Calculated properties

[HSE06] Zr2TiSi2 (P4/mbm, tetragonal) (remark: doubtful: it includes the strain energy of another functional's geometry): formation energy = -0.93 eV/atom
[r²SCAN] ordered Ga1.5Al0.5NAs(010) slab (Cm, monoclinic), slab thickness = 3.5 Å: electron affinity = 3.05 eV
[PBEsol] ordered MgSiP1.5As0.5 (C2, monoclinic): formation energy = -0.38 eV/atom
[r2SCAN+D3(BJ)-ATM] Ta2PdS6 (C2/m), Br substituting for S (site 2 of 3), 1 in 18: substitution energy = 0.37 eV